Task: estimate the DFT (r2SCAN) result for CsGaH4 in F-43m.
Answer: E_f -0.26 eV atom⁻¹

Task: estimate the DFT (r2SCAN) result for cubic potassium aluminate.
Answer: E_f -2.73 eV atom⁻¹
Experimentally, KAlO2 (Pbca) has a formation enthalpy of -1141 kJ/mol (298 K).

Q: What does r²SCAN+U give for Cs2ZnGeO4 in No. 7 (spin polarisation off)?
A: The E_f is -1.90 eV atom⁻¹.

Q: What does DFT (r2SCAN) give for Na(NH3)H in No. 9?
A: The E_f is -0.27 eV atom⁻¹.

Task: estimate the DFT-PBE result for cerium hexaboride in No. 221.
Answer: E_f -0.52 eV atom⁻¹
In the lab, CeB6 (Pm-3m) shows a formation enthalpy of -81 kcal/mol (298 K).

Task: estimate the r²SCAN+rVV10 result for K3BF6 in No. 225.
Answer: E_f -2.86 eV atom⁻¹

Task: estimate the hybrid DFT (HSE06) result for SrSm2BeO5 in No. 20.
Answer: E_f -3.19 eV atom⁻¹

Q: What does r²SCAN+rVV10 give for SrZnOSe in P63mc?
A: The E_f is -2.02 eV atom⁻¹.